With r²SCAN, we obtain for CaAuCd (No. 62) (structure optimized with r2SCAN, axes chosen so that c > a > b) a Fermi velocity averaged over the Fermi surface of 6.96 ×10⁵ m/s.
Calculations on B33 HfPt (r²SCAN geometry, a < c < b setting) with r2SCAN+SOC (remark: the lattice has imaginary phonons at 295 K in one or more functionals) yield a Fermi velocity averaged over the Fermi surface of 5.42 ×10⁵ m/s.
With r²SCAN, we obtain for Hf4CuSi4 (No. 12) (r²SCAN geometry, b < c < a setting) a Fermi velocity averaged over the Fermi surface of 4.91 ×10⁵ m/s.
With r2SCAN+SOC, we obtain for hexagonal Ta2N (No. 162) (r2SCAN-optimized geometry) a Fermi velocity averaged over the Fermi surface of 5.11 ×10⁵ m/s.
Calculations on LuSi (Cmcm) (r2SCAN structure, axes c < a < b) with r²SCAN yield a Fermi velocity averaged over the Fermi surface of 5.91 ×10⁵ m/s.
Calculations on YAg (Pm-3m) (r2SCAN structure) with HSE yield a Fermi velocity averaged over the Fermi surface of 7.57 ×10⁵ m/s.
With HSE, we obtain for YCoGe2 (No. 63) (structure optimized with r2SCAN, axes chosen so that b > a > c) a Fermi velocity averaged over the Fermi surface of 7.57 ×10⁵ m/s.
Calculations on Rh2Si (No. 62) (structure optimized with r2SCAN, axes chosen so that c > a > b) with LAK yield a Fermi velocity averaged over the Fermi surface of 2.82 ×10⁵ m/s.